DFT results

With r2SCAN+rVV10 with HSE06 band edges, we obtain for the monoclinic Y2SiO5(10-1)/orthorhombic CaH2(001) heterointerface a valence-band offset (Y2SiO5 minus CaH2) of -1.62 eV and a conduction-band offset (Y2SiO5 minus CaH2) of 0.811 eV.
With r2SCAN meta-GGA, we obtain for Ba2TaO4 (space group I4/mmm) a first-step mass gain due to Cu uptake of 35.3 %.
Calculations on a tetragonal CuAl2(101)/trirutile Bi2MgO6(100) stack with r2SCAN+rVV10 (remark: this method failed a lab check: work of separation) yield an ideal work of separation of 4.52 J/m^2.
With r2SCAN+rVV10, we obtain for Im-3m Cr(110) on P63/mmc Ta2GaC(0001), fit 2 an ideal work of separation of 5.20 J/m^2, a shortest interatomic distance across the interface of 2.66 angstrom and a contact potential across the interface of -0.163 eV.
Calculations on P4/mcc NbTe4(110) on Pnma Ca3SiO(100) with r2SCAN+rVV10 yield a shortest interatomic distance across the interface of 2.56 angstrom and a dipole-induced potential shift at the interface of 1.78 eV.
Calculations on δ-NbN(100) deposited on orthorhombic GaO2H(100) with r2SCAN+rVV10 with HSE06 band edges (remark: this method failed a lab check: a barrier's change between two metals on one substrate) yield an electron injection barrier of 1.52 eV and a hole injection barrier of 4.01 eV.
With HSE06+SOC, we obtain for the Zn0.125Cd0.875S0.8125Se0.1875–Zn0.3125Cd0.6875S0.5625Se0.375Te0.0625 heterointerface grown on Zn0.25Cd0.75Se(001) a conduction-band offset (Zn0.3125Cd0.6875S0.5625Se0.375Te0.0625 minus Zn0.125Cd0.875S0.8125Se0.1875) of 0.0943 eV, a valence-band offset (Zn0.125Cd0.875S0.8125Se0.1875 minus Zn0.3125Cd0.6875S0.5625Se0.375Te0.0625) of -0.272 eV, a calculated bandgap of Zn0.125Cd0.875S0.8125Se0.1875 of 1.88 eV and a calculated bandgap of Zn0.3125Cd0.6875S0.5625Se0.375Te0.0625 of 1.70 eV.
With r2SCAN meta-GGA, we obtain for Hf deposited on a-Al2O3 (remark: a learned potential made the glass) a workfunction of the detached gate metal of 3.46 eV and an unrelaxed interfacial separation energy per unit area of 3.57 J/m^2.
With r2SCAN+rVV10 with HSE06 band edges, we obtain for orthorhombic Y3Ge4(001) deposited on orthorhombic InGaN2(100) [wurtzite (11-20)] (remark: this method failed a lab check: a barrier's change between two metals on one substrate) an electron injection barrier of -0.0471 eV and a hole injection barrier of 1.64 eV.
With r2SCAN meta-GGA, we obtain for a V contact to Ge(100) an interface energy per unit area of 0.311 J/m^2.
With r2SCAN meta-GGA, we obtain for Au1 Cu5 (space group No. 65) a theoretical density of 11.38 g/cc, an E_hull (compound itself excluded from the hull) of 8 meV atom⁻¹, an E_coh per atom of 3.84 eV per atom and a D(EF) of 0.30 per eV per atom.
Calculations on a tetragonal Sn(100)/tetragonal Nb5Si3(101) stack with r2SCAN+rVV10 yield an ideal work of separation of 2.55 J/m^2, a shortest interatomic distance across the interface of 2.85 angstrom and a contact potential across the interface of 0.495 eV.
Calculations on a tetragonal Sn(100)/trigonal Sc2C(0001) stack, lattice match 2 with r2SCAN+rVV10 yield an ideal work of separation of 3.10 J/m^2, a shortest interatomic distance across the interface of 3.08 angstrom and a contact potential across the interface of 0.0354 eV.
Calculations on P21/m NbSe3(10-1) on R-3m RbYS2(0001) with r2SCAN+rVV10 yield a shortest interatomic distance across the interface of 3.29 angstrom and a dipole-induced potential shift at the interface of 2.83 eV.
With r2SCAN+rVV10, we obtain for a cubic TiN(100)/cubic BaSnO3(100) stack a shortest interatomic distance across the interface of 2.15 angstrom and a dipole-induced potential shift at the interface of -0.377 eV.
With r2SCAN with HSE06 band edges, we obtain for a PtGe2 contact to Si(100) an electron injection barrier of 0.720 eV and a hole injection barrier of 0.399 eV.